DFT results

## magnesium oxide MgO (Fm-3m), substitutional Co on the Mg site, charge 0, spin 3/2, about D2h symmetry, nucleus: O with 5 Mg at 2.08 to 2.10 Å and 1 Co at 2.13 Å, 2.13 Å from the atom with the most spin, mean of 4 alike
HSE06 results
isotropic part of the ¹⁷O hyperfine tensor: -11.9 MHz
anisotropic ¹⁷O hyperfine coupling constant b (A∥ = a + 2b): -2.78 MHz
C_Q(¹⁷O): -1.14 MHz
EFG asymmetry parameter η: 0.22
site spin magnetisation (Voronoi-cell integration): 0.042 electrons
local s-channel spin population (PAW-sphere projection): 0.004 electrons

## Ag_Al at the Σ5 (310)[001] STGB of CsCl-type RhAl, area per solute atom of 0.84 nm²
r2SCAN results
remark: not checked against measurements
min E_seg vs. substitutional solute in bulk RhAl (E_seg < 0: segregation favored): -0.61 eV

## HCOOH/Ru(0001) precovered with hfac at a density of 1.3 nm⁻², 1.59 nm² cell, hfac: hexafluoroacetylacetonate
r2SCAN+rVV10//rev-vdW-DF2 results
remark: the same calculation in rev-vdW-DF2 missed its lab check on clean surfaces; an adsorbed state may be short-lived
adsorbate binding energy (negative = attractive): -1.34 eV

## N vacancy with added H near the interface of Si3N4 on the polar faces of GaN, in the GaN, 1.4 Å away from interface 1 with Si3N4, gallium face (0001)
HSE06 results
remark: one site in one model; the passivant doesn't stay bonded at the defect; its depth differs with its charge; not checked against measurements
defect passivation energy with a reservoir of H2 molecules and a mid-gap Fermi level in GaN (negative for an exothermic reaction): -0.60 eV